Simulation summary

Compound & System & Theory & Remark & Result \\
\hline
glassy InGaZnO4 & Ga atom (bonded to 4 O; 3.60 Å from the defect) at an O vacancy holding two H (charge 0; as two H on metals; the missing O was bonded to 2 In, 1 Ga and 1 Zn; nearest metals In at 2.1 Å, Zn at 2.2 Å, Ga at 2.3 Å, In at 2.6 Å and Zn at 3.0 Å) & HSE06 on r²SCAN geometries & such values missed their lab check; a learned potential made the glass & C_Q (e²qQ/h) of ⁷¹Ga 7.6 MHz \\
single W adatom at a close-packed step on W(110) & - & r²SCAN+rVV10 & this method missed its lab check on barriers; the slab's magnetism may be an artefact & hop barrier on the terrace at the top of the step 0.984 eV; barrier to adatom hopping along the ascending step edge, on the lower terrace side 0.922 eV; descent saddle-point energy for the hop mechanism, relative to the upper-edge adsorption site 2.292 eV; E_ES (hopping), descent saddle relative to terrace saddle 1.813 eV; energy barrier for an adatom at the upper step edge to descend by exchange with a step-edge atom 1.321 eV; ESB for descent by exchange (descent transition state relative to terrace transition state) 0.842 eV \\